Ti2Mn3Al [P63/mmc]; DFT (PBEsol); average volume per atom: 12.8 Å^3/atom
Sc2Mn3Si [C2]; DFT (r2SCAN); B0: 75 GPa
CoSnF4 [P21/c]; r²SCAN+U+rVV10; calculated density: 5.08 g/cc; decomposition energy ΔEd (compound minus competing phases): 9 meV per atom
LiBC2O6 [I-42d]; DFT (r2SCAN); average volume per atom: 9.9 Å^3/atom